DFT results

HoTlSe<sub>2</sub> (R-3m, No. 166) by PBEsol, with HSE06's band energies -> electron mobility along c, where the crystal is tetragonal, trigonal or hexagonal 18 cm²/(V s), valley factor of the electrons 5.8